Computed values

| Crystal | Symmetry | System | Theory | Remark | Surface energy [J/m²] |
|---|---|---|---|---|---|
| TiVO4 | Pmc2_1 | (110) surface, film 10.4 angstroms in thickness | BEEF-vdW | doubtful: it includes the strain energy of another functional's geometry | 0.37 |
| Ca2AgIn | Pmma | (001) surface, 10.5 Å film | r2SCAN meta-GGA | doubtful: it includes the strain energy of another functional's geometry | 0.74 |
| Mg6InGa5 | C2/m | (010) surface, 6.4 Å film | r2SCAN+D3(BJ) | doubtful: it includes the strain energy of another functional's geometry | 0.95 |
| FePt2Ni2 | R3m | (11-20) surface, film 8.0 angstroms in thickness | PET-OMat-S (machine-learned potential) | - | 2.23 |
| PtAg3 | R-3m | (11-20) surface, 4.2 Å film | EAM (force field) | - | 1.49 |
| LaCu2SnSb | P4/nmm | (110) surface, film 4.4 angstroms in thickness | HSE06 hybrid DFT | doubtful: it includes the strain energy of another functional's geometry | 0.88 |
| HfRhCuZn | F-43m | (110) surface, film 6.6 angstroms in thickness | MACE-MPA-0 (machine-learned potential) | - | 1.38 |
| ordered Cd0.25Zn0.75Te | Cm | (010) surface, film 10.9 angstroms in thickness | r2SCAN meta-GGA | - | 0.29 |
| Ru4Rh3 | P63/m | (0001) surface, 6.4 Å film | HSE06 hybrid DFT | doubtful: it includes the strain energy of another functional's geometry | 2.72 |
| LaNiGe2 | Cmcm | (001) surface, 8.4 Å film | GGA-PBEsol | - | 1.25 |
| PdNi4 | I4/m | (110) surface, film 4.0 angstroms in thickness | GGA-PBEsol | - | 2.71 |
| NiCu5Al6 | Cmmm | (010) surface, film 18.5 angstroms in thickness | r2SCAN meta-GGA | - | 0.95 |
| Sc2V2O7 | C2/m | (010) surface, film 13.3 angstroms in thickness | r2SCAN meta-GGA | - | 1.43 |
| WRh5 | Amm2 | (010) surface, film 8.2 angstroms in thickness | HSE06 hybrid DFT | doubtful: it includes the strain energy of another functional's geometry | 2.78 |
| Fe3Ni | Immm | (010) surface, film 9.8 angstroms in thickness | PET-OMat-S (machine-learned potential) | - | 2.20 |
| NiTeO4 | Imma | (110) surface, 6.4 Å film | HISS | not the ground state; doubtful: it includes the strain energy of another functional's geometry | 1.60 |
| Co2AgCu | I4/mmm | (100) surface, film 3.6 angstroms in thickness | HSE06 hybrid DFT | doubtful: it includes the strain energy of another functional's geometry | 1.30 |
| Fe2Co5Ge | Pbam | (100) surface, film 7.3 angstroms in thickness | MACE-MPA-0 (machine-learned potential) | - | 2.22 |
| LaNbSi3 | P63/mmc | (11-20) surface, 6.2 Å film | PET-MAD-S 1.6 (machine-learned potential) | - | 1.62 |
| Pt2Ni5Ga2 | C2/m | (110) surface, film 13.5 angstroms in thickness | BEEF-vdW | doubtful: it includes the strain energy of another functional's geometry | 1.87 |
| Ti4FeRh | P4/mmm | (101) surface, film 8.6 angstroms in thickness | PET-OMat-S (machine-learned potential) | - | 2.06 |
| ZrTiSn | I4/mmm | (001) surface, 7.8 Å film | DFT-LDA | doubtful: it includes the strain energy of another functional's geometry | 1.48 |
| ordered LaAgSi0.5Sn0.5 | P3m1 | (11-20) surface, film 7.0 angstroms in thickness | r2SCAN meta-GGA | doubtful: it includes the strain energy of another functional's geometry | 1.12 |
| Ba3AlN3 | P6_3/m | (11-20) surface, film 8.0 angstroms in thickness | TM | doubtful: it includes the strain energy of another functional's geometry | 0.95 |